{"compound": "In₂TlIO₈", "space_group": "Cmmm", "method": "r²SCAN", "Vzz at the I nucleus [×10²¹ V/m²]": 4.13, "I quadrupolar asymmetry parameter ηQ": 0.64, "magnitude of the I quadrupole coupling constant [MHz]": 68.6, "position of the highest-frequency peak in the iodine NQR spectrum [MHz]": 19.3}
{"compound": "Ta4W3Rh", "space_group": "Pmmm", "method": "r²SCAN", "ε2^inter(3 eV)": 16, "ε2^inter(5 eV)": 17}
{"compound": "PdCo₅", "space_group": "C2/m", "method": "r²SCAN", "V/N [Å³ per atom]": 12}
{"compound": "Fe₂TiO₅ (ferric titanate)", "space_group": "C2/c", "method": "r²SCAN+U", "Vzz at the Fe nucleus [×10²¹ V/m²]": -1.78, "Fe quadrupolar asymmetry parameter ηQ": 0.30, "Vzz at the Ti nucleus [×10²¹ V/m²]": 2.72, "Ti quadrupolar asymmetry parameter ηQ": 0.49, "magnitude of the Ti quadrupole coupling constant [MHz]": 16.2, "position of the highest-frequency peak in the titanium NQR spectrum [MHz]": 3.39}